{"compound": "Q³ α-cristobalite SiO₂(101) surface (4.9 SiOH nm⁻²)", "system": "band of the O-H stretch of hydrogen-bonded OH bonded to Si (one mode per cell) at the reacting site after the step O-Ru(C5H5)* + H2O + H2O → O-Ru(OH)* + CpH + H2O (earlier: RuCp2 binds at O-H and loses Cp as CpH), 1.6 nm² per periodic cell", "method": "rev-vdW-DF2", "remark": "not checked against measurements; the product may have lower forms", "absolute IR intensity A per cell (E-field perpendicular to the surface) [km/mol]": 140}